Computed values

Compound & Case & Method & Remark & Result \\
\hline
wurtzite AlN & vacant nitrogen site, charge +1, atom: Al with 3 N at 1.87 to 1.88 Å, 1.9 Å from the defect & HSE06 ΔSCF on r2SCAN geometries & such values missed their lab check, which had only other elements & core-level Al 2p binding-energy shift (relative to the perfect crystal) 0.78 eV \\
amorphous SiO$_2$ with 4.1 OH per 100 Å² of surface & reaction O-H* + HfCp(NMe2)3 → O-Hf(C5H5)(NMe2)2* + HNMe2 (HfCp(NMe2)3 = (cyclopentadienyl)tris(dimethylamido)hafnium) at a full inhibitor layer of bis(dimethylamino)dimethylsilane (bound by SiMe2(NMe2)2 + H* → SiC4H12N* + C2H7N; 2.1 per nm²), less one molecule per cell,, in-plane cell area 1.45 nm², pressure of the gas 10 Pa & transition-state theory on ωB97M-V//r2SCAN+rVV10 & not checked against measurements; one patch of a glass that a learned potential made; the reference layer relaxed to a lower form; the slab has a lower form; with estimated vibrations & Arrhenius activation energy of the reaction from the adsorbed state (250 °C) 0.11 eV; log10 of the rate constant of the reaction from the adsorbed state in s⁻¹ (250 °C) 11.2; log10 of the reverse rate constant in s⁻¹ (250 °C) 3.0; log10 of the reaction probability per collision (250 °C) -0.1 \\
aqueous Si-O scission with HF as the etching species (Si(OH)$_3$-OSiH$_3$ cluster for SiO$_2$) & no further explicit waters, etchant at 1 mol/L, associative path & LC-ωPBE-D3(BJ)/SMD//B3LYP-D4 & this method missed its lab check & Gibbs energy barrier at 25 °C (largest rise from the reactants or any minimum reached first) 97.9 kJ/mol; log10 of the Eyring rate per bond in s⁻¹ (25 °C, 1 mol/L of etchant) -4.4 \\
oxidation of the germanium–hydrogen bond of GeH$_3$-H with H$_2$O$_2$ in aqueous medium & 3 additional explicit water molecules, 1 M etchant, single-step oxidation & ωB97M-V/SMD//B3LYP-D4 & this method missed its lab check; B3LYP-D4 and ωB97M-V disagree, so the saddle may be misplaced; probably too high, as this functional overestimates saddles with a long O-O bond; ωB97M-V's barriers for Ge and SiGe are far above those from measured etch rates & Gibbs energy barrier at 25 °C (largest rise from the reactants or any minimum reached first) 170.2 kJ/mol; log10 of the Eyring rate per bond in s⁻¹ (25 °C, 1 mol/L of etchant) -17.0; log10 of the second-order Eyring rate constant per bond in L mol⁻¹ s⁻¹ (25 °C, dilute limit) -17.0 \\